DFT results

With ωB97M(2)//PBE0-D3(BJ), we obtain for the gas-phase reaction NiCp2 + HF → NiCpF + CpH (remark: not checked against measurements) an enthalpy change of the reaction at 298 K of 93.1 kJ mol⁻¹. Calculations on the gas-phase reaction Al(iPr-amd)Cl2 → Al(CH3CH(CH3)NC(CH3)NCHCH3)Cl2 + CH3 (iPr-amd: N,N'-diisopropylacetamidinate) with optB88-vdW//PBE0-D3(BJ) (remark: not checked against measurements) yield a molar reaction enthalpy at 298 K of 299.9 kJ mol⁻¹. Calculations on the gas-phase ligand exchange GaF3 + BCl3 → GaClF2 + BCl2F with r²SCAN-D4//ωB97X-D3(BJ) (remark: not checked against measurements) yield a ΔH of reaction at 298 K of -94.7 kJ mol⁻¹. With CCSD(T)//ωB97X-D3(BJ), we obtain for the formation of GeH₃ and CH₄ from GeH₄ and CH₃ via gas-phase abstraction a ΔH of reaction at 298 K of -75.9 kJ mol⁻¹. Calculations on the gas-phase reaction SiI2(CH3)2 → SiI2CH3 + CH3 with PBE0-D3(BJ) (remark: not checked against measurements) yield a molar reaction enthalpy at 298 K of 355.4 kJ mol⁻¹ and a ΔS at 298 K and 1 bar of 171 J/(mol K). Calculations on the gas-phase oxidative addition Rh(C2H4)Cp + H2O → RhH(C2H4)Cp(OH) with PBE0-D3(BJ)//ωB97X-D3(BJ) (remark: the same calculation in ωB97M-V missed its lab check on transition metals' reaction enthalpies) yield a ΔH of reaction at 298 K of -15.3 kJ mol⁻¹. With PW6B95-D3(BJ)//ωB97X-D3(BJ), we obtain for NbF₅ + Al(N(CH₃)₂)3 → Nb(N(CH₃)₂)F₄ + Al(N(CH₃)₂)2F (ligand exchange, gas phase) (remark: not checked against measurements) a ΔH of reaction at 298 K of -65.8 kJ mol⁻¹. Calculations on the gas-phase reaction Hf(OtBu)4 + H2S → Hf(OtBu)3(SH) + tBuOH with ωB97M-V//PBE0-D3(BJ) (remark: not checked against measurements) yield an enthalpy change of the reaction at 298 K of 37.5 kJ mol⁻¹, a Gibbs energy change on reaction at 298 K and 1 bar of 34 kJ mol⁻¹, a Gibbs energy change on reaction at 500 K and 1 bar of 30 kJ mol⁻¹ and a Gibbs energy change on reaction at 700 K and 1 bar of 25 kJ mol⁻¹. With PBE0-D3(BJ), we obtain for the gas-phase reaction NH2CH2CH2NH2 → CH2CHNH2 + NH3 (remark: not checked against measurements) a molar reaction enthalpy at 298 K of 36.8 kJ mol⁻¹ and a ΔS at 298 K and 1 bar of 155 J/(mol K). Calculations on the gas-phase reaction WCp2H2 → WCp2 + H2 with ωB97M(2)//PBE0-D3(BJ) (remark: not checked against measurements; spin-orbit coupling is treated only roughly) yield an enthalpy change of the reaction at 298 K of 196.7 kJ mol⁻¹. With ωB97M-V//PBE0-D3(BJ), we obtain for the gas-phase reaction Sn(NEtMe)4 + HF → SnF(NEtMe)3 + HNEtMe (remark: not checked against measurements) an enthalpy change of the reaction at 298 K of -72.7 kJ mol⁻¹, a Gibbs energy change on reaction at 298 K and 1 bar of -87 kJ mol⁻¹, a Gibbs energy change on reaction at 500 K and 1 bar of -97 kJ mol⁻¹ and a Gibbs energy change on reaction at 700 K and 1 bar of -107 kJ mol⁻¹. Calculations on the gas-phase protolysis Ni(tmeda)Cl2 + HCOOH → Ni(tmeda)(HCOO)Cl + HCl (tmeda: tetramethylethylenediamine) with ωB97M-V//ωB97X-D3(BJ) (ωB97X-V for some structures) (remark: this method missed its lab check on transition metals' reaction enthalpies) yield a ΔH of reaction at 298 K of 16.4 kJ mol⁻¹, a reaction free energy ΔG at 100 °C and 1 bar of 26.5 kJ mol⁻¹, a reaction free energy ΔG at 200 °C and 1 bar of 29.0 kJ mol⁻¹, a reaction free energy ΔG at 300 °C and 1 bar of 31.3 kJ mol⁻¹ and a reaction free energy ΔG at 400 °C and 1 bar of 33.5 kJ mol⁻¹. With PBE0-D3(BJ)//ωB97X-D3(BJ), we obtain for the addition reaction Rh(acac)(g) + CH₄(g) → RhH(acac)(CH₃)(g) (acac: acetylacetonate) (remark: the same calculation in ωB97M-V missed its lab check on transition metals' reaction enthalpies; a ground state's spin is unsure) a ΔH of reaction at 298 K of -34.4 kJ mol⁻¹. Calculations on the gas-phase reaction Ta(N(CH3)2)5 → TaH(N(CH3)2)4 + CH3NCH2 with r²SCAN+rVV10//PBE0-D3(BJ) (remark: not checked against measurements) yield a molar reaction enthalpy at 298 K of 165.3 kJ mol⁻¹. Calculations on the gas-phase reaction CH3CH(OH)CH2NCH2 → CH3C(CH2)OH + CH2NH with r²SCAN-D4//PBE0-D3(BJ) (remark: not checked against measurements) yield a molar reaction enthalpy at 298 K of 63.2 kJ mol⁻¹. With r²SCAN-D4//ωB97X-D3(BJ), we obtain for the gas-phase conversion of RhCl(CO)₂ to Rh(OOH)(CO)₂ via protonolysis by H₂O₂ with release of HCl (remark: the same calculation in ωB97M-V missed its lab check on transition metals' reaction enthalpies) a ΔH of reaction at 298 K of 0.3 kJ mol⁻¹. Calculations on the gas-phase reaction InI3 + H2S → InI2(SH) + HI with ωB97M-V//PBE0-D3(BJ) (remark: not checked against measurements) yield an enthalpy change of the reaction at 298 K of 50.1 kJ mol⁻¹, a Gibbs energy change on reaction at 298 K and 1 bar of 47 kJ mol⁻¹, a Gibbs energy change on reaction at 500 K and 1 bar of 44 kJ mol⁻¹ and a Gibbs energy change on reaction at 700 K and 1 bar of 41 kJ mol⁻¹. With RPBE//PBE0-D3(BJ), we obtain for the gas-phase reaction Ni(EtCp)2 → Ni(EtCp) + EtCp (remark: not checked against measurements) a molar reaction enthalpy at 298 K of 282.4 kJ mol⁻¹. Calculations on the gas-phase reaction Si(OMe)3(OiPr) → Si(OH)(OMe)3 + propene with CCSD(T)//PBE0-D3(BJ) (remark: not checked against measurements) yield an enthalpy change of the reaction at 298 K of 59.3 kJ mol⁻¹. Calculations on the gas-phase reaction Ti(N(CH3)2)4 + C6H5OH → Ti(OC6H5)(N(CH3)2)3 + HN(CH3)2 (second reactant: a molecular model of a phenolic hydroxyl; surface modeled: an oxidised carbon mask, or a resist) with PBE0-D3(BJ)//ωB97X-D3(BJ) (remark: not checked against measurements) yield a ΔH of reaction at 298 K of -73.4 kJ mol⁻¹. Calculations on the gas-phase ligand exchange Si(CH3)3(N(CH3)2) + Zn(C2H5)2 → Si(CH2CH3)(CH3)2(N(CH3)2) + Zn(C2H5)(CH3) with PW6B95-D3(BJ)//ωB97X-D3(BJ) (remark: not checked against measurements) yield a ΔH of reaction at 298 K of -10.8 kJ mol⁻¹. Calculations on the formation of WCl₅ and SiCl₄ from WCl₆ and SiCl₃ via gas-phase abstraction with PW6B95-D3(BJ)//ωB97X-D3(BJ) (remark: the same calculation in ωB97M-V missed its lab check on transition metals' reaction enthalpies; strong spin-orbit coupling is left out) yield a ΔH of reaction at 298 K of -229.4 kJ mol⁻¹. Calculations on the gas-phase reaction GaH2(OH) → GaH + H2O with ωB97M-V//PBE0-D3(BJ) (remark: not checked against measurements) yield an enthalpy change of the reaction at 298 K of 120.5 kJ mol⁻¹, a Gibbs energy change on reaction at 298 K and 1 bar of 83 kJ mol⁻¹, a Gibbs energy change on reaction at 500 K and 1 bar of 58 kJ mol⁻¹ and a Gibbs energy change on reaction at 700 K and 1 bar of 33 kJ mol⁻¹. Calculations on the gas-phase reaction between MoOCl₃ and atomic H yielding MoOCl₂ and HCl by abstraction with PBE0-D3(BJ)//ωB97X-D3(BJ) (remark: the same calculation in ωB97M-V missed its lab check on transition metals' reaction enthalpies) yield a ΔH of reaction at 298 K of -96.5 kJ mol⁻¹.